{"compound": "Cr5S8", "space_group": "C2/m", "system": "O substituting for S (site 2 of 3), 1 in 16", "method": "r2SCAN", "remark": "not the ground state", "electronic DOS in a window of about ±0.4 eV centered on the Fermi energy [states/eV per atom]": 0.336, "electron spin polarization in an energy window around E_F [%]": 95.04, "net spin magnetic moment per cell [μ_B]": 28, "maximum spin magnetic moment on a single atom [μ_B]": 2.948}
{"compound": "Nb5Ba2O9", "space_group": "No. 123", "system": "Hf replacing Ba (Hf_Ba), 1 in every 4 substituted", "method": "HSE06", "electronic DOS in a window of about ±0.4 eV centered on the Fermi energy [states/eV per atom]": 0.166}